Computed values

crystal & space group & system & functional & remark & result \\
\hline
lanthanum praseodymium chromium oxide (LaPrCr$_2$O$_6$) & Pmc2$_1$ & - & PBE+U & - & average volume per atom 12.2 Å³/atom \\
In$_3$P$_2$Sb & C222$_1$ & - & PBEsol & - & average volume per atom 28.6 Å³/atom \\
calcium zinc oxide (Ca$_5$Zn$_2$O$_7$) & C2/m & - & SevenNet-l3i5 (machine-learned potential) & without LO-TO splitting & ω$_{max}$(Γ) 472 cm⁻¹ \\
tantalum molybdenum arsenide (TaMo$_3$As$_4$) & P$\bar{6}$m2 & - & PBEsol & - & average volume per atom 16.2 Å³/atom \\
molybdenum selenide (MoSe$_2$) & - & nanosheet & PBE+rVV10L & - & work function Φ 5.05 eV \\
LiGeNbO$_5$ & Pnma & - & HSE06@PBE & - & calculated smallest direct gap 5.728 eV \\
MoSSe & P$\bar{3}$m1 & at a pressure of 2 GPa & LDA & - & density of states within about 0.2 eV of the Fermi energy 0.369 states/eV per atom \\
intermetallic LuYOsAg & F$\bar{4}$3m & - & PBEsol & - & cell length a 6.826 Å; crystallographic density D$_x$ 11.73 g/cc; mean NN distance 2.956 Å \\
Cd$_6$SSe$_5$ & P3m1 & - & HSE06@PBE & - & calculated smallest direct gap 1.470 eV \\
zinc tin nitride (ZnSnN$_2$) & R3m & - & PBEsol & doubtful: it includes the strain energy of another functional's geometry & formation enthalpy 0.04 eV/atom \\
silver chromium zirconium sulfide (AgCrZrS$_4$) & P2/m & - & HSEsol & - & calculated VBM–CBM gap 1.11 eV \\
ordered Sr$_{0.5}$Ca$_{0.5}$TiO$_3$ & P4/mmm & - & PBE & - & average volume per atom 12.0 Å³/atom \\